Computed values

When *SiI₂N(C(CH₃)(NCH₃))(CH₃) → *Me-amd + *SiI₂ on NiSi₂(111) (Si-term.) (Me-amd: N,N'-dimethylacetamidinate) is calculated with harmonic transition-state theory on optB88-vdW//rev-vdW-DF2 (remark: the same calculation in rev-vdW-DF2 missed its lab check on barriers; a reactant or product has no intact minimum), the log10 kf(200 °C) in s⁻¹ is 6.3, the log10 kf(300 °C) in s⁻¹ is 7.5 and the log10 kf(400 °C) in s⁻¹ is 8.3.
When the gas-phase reaction GaCl2Br → GaCl2 + Br is calculated with ωB97M-V//PBE0-D3(BJ) (remark: not checked against measurements), the bond dissociation enthalpy, ΔH_298 is 334.6 kJ mol⁻¹, the Gibbs free energy of reaction at 298 K and 1 bar is 295 kJ mol⁻¹, the Gibbs free energy of reaction at 500 K and 1 bar is 268 kJ mol⁻¹ and the Gibbs free energy of reaction at 700 K and 1 bar is 240 kJ mol⁻¹.
When gaseous CoI(CO)3⁺ (doublet, cation of: tricarbonyliodocobalt) is calculated with ωB97X-D3(BJ) (remark: a ground state's spin is unsure), the spin population of each coordinated CO from Hirshfeld analysis is -0.01.
When an O atom (bonded to 3 In, 1 Ga and 1 Zn; 2.75 Å from the defect) at interstitial H (charge -1; as a hydroxyl; nearest metals Zn at 2.5 Å, Zn at 2.6 Å, In at 2.6 Å, In at 2.8 Å and Ga at 2.9 Å) in a-InGaZnO₄ is calculated with DFT-r2SCAN (remark: not checked against measurements; a learned potential made the glass; metals trap two of the electrons, and in HSE06 such forms are almost never as stable as charge +1; includes a lasting rearrangement of the glass; without the cell's charged background, about 0.2 eV higher per unit of positive charge; with the core hole its sign may differ), the O 1s binding energy shift without final-state effects, relative to the O average in the defect-free film is -0.40 eV and the O 1s binding energy shift without final-state effects, relative to the same atom in the absence of the defect is -0.49 eV.
We ran HSE06 ΔSCF on r²SCAN+rVV10 geometries on a C atom (in C5H7O2; bonded to O and 2 C; one of 2 alike) of reacted acetylacetone (enol) (split into C5H7O2 (on In) and H (on O)) on bare bixbyite In2O3(111) (coverage 0.56 per nm²) (remark: other products may be lower; less sure, as electrons probably drifted into a level that the hole pulls down) and found that its BE(C 1s) relative to E_vac of the surface prior to adsorption (single-line experimental calibration) is 292.48 eV.
We ran ωB97X-D3(BJ) on gaseous PHF2⁻ (doublet, anion of: difluorophosphine) (remark: the ion is at best metastable) and found that its Hirshfeld charge of the phosphorus atom is -0.17 e, its Hirshfeld charge of the hydrogen atom is -0.07 e, its net charge on each F atom from Hirshfeld population analysis is -0.38 e, its net Hirshfeld spin population at the P site is 0.82, its net Hirshfeld spin population at the H site is 0.03 and its integrated spin density on each F atom (Hirshfeld partitioning) is 0.07.
We ran scalar-relativistic r²SCAN on an isolated pair of neutral Kr and Os atoms (lowest electronic state found, the interaction energy over the bare nuclei's repulsion) (remark: not checked against measurements) and found that its screening function at r = 0.8 Å is 0.0117, its screening function at r = 0.9 Å is 0.00818 and its screening function at r = 1 Å is 0.00573.
When Hf-site Si (Si_Hf) in hafnium zirconium oxide HfZrO₄ (space group P1̄) (atomically ordered alloy, growth limit most favourable to defect formation, silicon and hafnium chemical potentials of -7.11 and -9.21 eV, respectively, measured from the elements) is calculated with r²SCAN with HSE06 band edges (remark: not checked against measurements), the formation energy ΔEf with the Fermi level at the center of the bandgap is 2.69 eV.
We ran DFT-r2SCAN on Pd at a substitutional site complexed with the H interstitial (Pd_Si–Hᵢ) in c-Si (total magnetic moment 0 μB for q = +1 and 1 μB for q = 0) (remark: the carrier changes its orbital on the way; such barriers missed their lab check, and real ones can be far lower) and found that its Marcus activation energy for electron capture by the defect in charge state +1 is 0.41 eV, its hole capture barrier Eb (classical, CCD, initial charge state q = 0) is 0.17 eV and its Marcus hole-capture barrier, q = 0 is 0.07 eV.
When w-AlN:(Si,C) with Si substituting 8.33% of cations and C substituting 8.33% of anions (zero external stress, random alloy modelled by one Al₄₄Si₄C₄N₄₄ SQS) is calculated with DFT (LDA), the piezoelectrically stiffened longitudinal sound velocity along the c axis is 10.98 km s⁻¹.
We ran ωB97M-V//ωB97X-D3(BJ) on the reaction GeFBr₃⁺(g) → GeBr₃⁺(g) + F(g) (remark: not checked against measurements) and found that its E_diss at 0 K is 2.40 eV.
When a Sn atom (bonded to 4 N, and to 2 Ru of the surface) of intact adsorbed Sn(NMe2)4 on Ru(0001)-(2×2) with 0.25 ML of O in hcp sites (adsorption density 0.99 nm⁻²) is calculated with PBEsol ΔSCF on r²SCAN+rVV10 geometries (remark: its lab check passed, but had no case like this; its calibration, in a metal, may not carry over; at best metastable, as a reacted form is lower; a bond of the surface opens), the binding energy Eb of the tin 3d5/2 level with respect to the Fermi energy after calibration to one experimental line is 484.99 eV.
When wurtzite GaN containing 20.8 at.% boron relative to total cations (zero external stress, random alloy modelled by one Ga₃₈B₁₀N₄₈ SQS) is calculated with DFT-HSE06 (remark: not checked against measurements; functionals disagree widely), the thickness-mode electromechanical coupling coefficient kt² is 0.1 %.
When fcc Cu(110) with a flat, clean surface (primitive surface cell) is calculated with PBEsol + Boltzmann transport (remark: the same calculation in r2SCAN missed its lab check), the diffuse scattering fraction 1 - p (0 for specular scattering) is 0.111, the one surface's contribution to (ρ − ρ0)d in a thick film, averaged over all current directions is 1.46 μΩ cm nm, the excess resistivity × film thickness per surface, thick-film limit, for current flow along [11̄0] is 0.40 μΩ cm nm, the excess resistivity × film thickness per surface, thick-film limit, for current flow along [001] is 2.52 μΩ cm nm, the drift-momentum loss fraction 1 − p on electron scattering, as calculated before relaxation (specular = 0) is 0.116 and the fully diffuse value of one surface's contribution to (ρ − ρ0)d in a thick film is 13.11 μΩ cm nm.
We ran r²SCAN+rVV10 on one NH3 molecule in Si₃₆O₇₅H₆ model of amorphous SiO₂ with a 1:6 OH-to-Si ratio (at rest in the lowest-energy site of one cell, centered 2.25 Å from the nearest atom of the pristine glass, shortest contact N–H 1.60 Å) (remark: the glass is a bond-switching model) and found that its harmonic wavenumber ν̃ of the 7th highest guest mode in a rigid glass matrix is 520 cm-1, its harmonic wavenumber ν̃ of the 8th highest guest mode in a rigid glass matrix is 460 cm-1, its harmonic wavenumber ν̃ of the 9th highest guest mode in a rigid glass matrix is 260 cm-1, its harmonic wavenumber ν̃ of the 10th highest guest mode in a rigid glass matrix is 160 cm-1, its harmonic wavenumber ν̃ of the 11th highest guest mode in a rigid glass matrix is 110 cm-1 and its harmonic wavenumber ν̃ of the 12th highest guest mode in a rigid glass matrix is 80 cm-1.
We ran PBEsol on HSE06 geometries on interstitial O in hexagonal La2O3 (space group P-3m1) (charge -1, spin 1/2, about C2h symmetry, nucleus: La with 7 O at 2.27 to 2.80 Å, 4.89 Å from the atom with the most spin, mean of 4 alike) (remark: this charge is never the stable one; the isotropic part lacks core polarization) and found that its ¹³⁹La Fermi contact hyperfine coupling is 3.62 MHz and its lanthanum-139 axial hyperfine parameter b (with A∥ = a + 2b) is 1.27 MHz.
When an O vacancy with 2 Al in place of Zr and Hf beside it near the interface of orthorhombic Hf0.5Zr0.5O2(100) on amorphous SiO2 (0.7 Å into the orthorhombic Hf0.5Zr0.5O2 from interface 1) is calculated with TASK (remark: one site in one model; includes a wider rearrangement of the stack; the same calculation in HSE06 missed its lab check), the trap energy above the o-Hf₀.₅Zr₀.₅O₂ valence band maximum, 0/-2 transition is 5.11 eV.
We ran rev-vdW-DF2 on the Co(CO)₄/CoSi(100) adsorption system (Co/Si-terminated, 20.5 Co/nm² preadsorbed) (slab area 1.17 × 10⁻¹⁴ cm² per cell) (remark: this method missed its lab check on clean surfaces; an adsorbed state may be short-lived; it may split as it lands) and found that its adsorption energy, with more negative values meaning stronger binding is -4.56 eV.
When cleavage on the (110) plane of zinc sulfide ZnS (space group F4̄3m) (both surfaces Zn–S terminated, initial interplanar distance 1.91 Å at the cleavage plane) is calculated with r²SCAN+rVV10 on r²SCAN geometries (remark: not checked against measurements), the relaxed cleavage energy (sum over both faces, 1×1 cell) is 1.385 J m-2, the rigid W_sep (both faces together, unrelaxed) is 2.18 J m-2 and the maximum traction under rigid separation (estimated at the r2SCAN peak-traction opening) is 14.4 GPa.
When adsorbed BF on W(110) is calculated with optB88-vdW//rev-vdW-DF2 (remark: the same calculation in rev-vdW-DF2 missed its lab check), the formation energy referenced to gas-phase BH₃, HF and H₂ is -2.74 eV.
When an Al vacancy defect (Vac_Al) in Pt-Al compound PtAl (space group P2₁3) is calculated with DFT-PBEsol (remark: the same calculation in r2SCAN missed its lab check on diffusion in compounds), the migration barrier is 1.09 eV and the activation enthalpy of diffusion, ΔHf + ΔHm, at stoichiometry and 300 °C is 2.91 eV.
When an isolated pair of neutral C and Sb atoms (lowest electronic state found) is calculated with scalar-relativistic r²SCAN, the highest occupied orbital eigenvalue εH at 0.5 Å is -2.91 eV, the highest occupied orbital eigenvalue εH at 0.6 Å is -2.44 eV, the highest occupied orbital eigenvalue εH at 0.7 Å is -2.03 eV, the highest occupied orbital eigenvalue εH at 0.8 Å is -1.63 eV, the highest occupied orbital eigenvalue εH at 0.9 Å is -2.01 eV and the highest occupied orbital eigenvalue εH at 1 Å is -2.74 eV.
We ran ωB97M-V//r²SCAN+rVV10 on the reaction Al* + 3 F* + 2 SiBr4(g) → Al vacancy + AlFBr2(g) + 2 SiFBr3(g) at a top Al atom (originally bonded to 2 O and 2 F) on amorphous Al₂O₃ surface with an F coverage of 7.2 nm⁻² (periodic surface cell, 1.11 nm² in area) (remark: r2SCAN+rVV10 missed its lab check on which materials etch; one patch of a glass that a learned potential made; the surface is metastable, as it has a lower form) and found that its energy of the overall reaction per atom removed is 2.52 eV.
When an O antisite on the N site complexed with the H interstitial (O_N–Hᵢ) in sinoite (Si₂N₂O) (charge 0, C1 symmetry, local vibrational mode: the highest of 2, mainly a stretch of Si-H) is calculated with HSE06 at r²SCAN's lattice, the ω_harm is 2372 cm-1.